Simulation summary

At the HSE06 with spin–orbit coupling level, hole carriers in KSb(PO₄)₂ [R-3, #148] shows a thermoelectric power (TEP) at 600 K with doping of 1e+18 per cubic centimetre of 804 uV/K, a thermoelectric power (TEP) at 600 K with doping of 1e+19 per cubic centimetre of 606 uV/K, a thermoelectric power (TEP) at 600 K with doping of 1e+20 per cubic centimetre of 408 uV/K and a thermoelectric power (TEP) at 600 K with doping of 1e+21 per cubic centimetre of 213 uV/K.
At the r²SCAN level, YS₂ [P2₁/c, #14] shows a single-axis rms displacement u_rms (Y, 298 K) of 0.084 Å and a single-axis rms displacement u_rms (S, 298 K) of 0.086 Å.